First-principles data

Hf3Cr2Ga6 intermetallic (No. 59) was studied in DFT-r2SCAN, where its N_5d(EF) of Hf in states/(eV·Hf atom) equals 0.76, its N_3d(EF) of Cr in states/(eV·Cr atom) equals 0.74, its N_4s(EF) of Ga in states/(eV·Ga atom) equals 0.028 and its N_4p(EF) of Ga in states/(eV·Ga atom) equals 0.20.

Within DFT-r2SCAN, the yttrium iron germanide Y12Fe6Ge (No. 204) is found to have a N_4d(EF) of Y in states/(eV·Y atom) of 0.83, a N_3d(EF) of Fe in states/(eV·Fe atom) of 0.64, a N_4s(EF) of Ge in states/(eV·Ge atom) of 0.016 and a N_4p(EF) of Ge in states/(eV·Ge atom) of 0.30.

Within DFT-r2SCAN, Ti3SiN2 (No. 194) is found to have a N_3d(EF) of Ti in states/(eV·Ti atom) of 0.62, a N_3p(EF) of Si in states/(eV·Si atom) of 0.19 and a N_2p(EF) of N in states/(eV·N atom) of 0.087.